DFT results

bare Si(100), with buckled dimers (p(2×2)), surface Si atom (bonded to 3 Si, and to Ru of the adsorbate; 0.2 Å below the adsorbate-free surface's top heavy atom) beside intact adsorbed RuCp2, coverage 0.85 per nm² by PBEsol ΔSCF on r2SCAN+rVV10 geometries (remark: its lab check passed, but had no case like this; partly dissociated, with a bond stretched by over 18%) → core-level Si 2p3/2 binding energy (from the vacuum level of the adsorbate-free surface, calibrated to one measured line) 104.25 eV, core-level Si 2p3/2 binding-energy shift (relative to the substrate's own line) -0.09 eV